At the DFT-r2SCAN level, cubic Fr2AgCmF6 (space group Fm-3m) shows a formation energy of -3.06 eV per atom.

According to DFT-r2SCAN, tetragonal C2La3N3Rh2 (space group I4/mmm) has a nearest neighbours (C–N) of 1.36 Å, a nearest neighbours (Rh–C) of 2.23 Å and a nearest neighbours (La–N) of 2.53 Å.

At the DFT-r2SCAN level, monoclinic S5SrY4 (space group C2/m) shows a states at the Fermi level of 0.38 per eV per atom.

At the r2SCAN+rVV10 level, recoil-free γ-ray resonance absorption by tin-119 in monoclinic BiISe2Sn (space group P21/m) shows an isomer shift against CaSnO3 or SnO2 (Sn) of 3.45 mm/s, a quadrupole splitting (Sn) of -1.12 mm/s, a field gradient Vzz (Sn) of 12.1 ×10²¹ V/m² and a field gradient's asymmetry (Sn) of 0.86.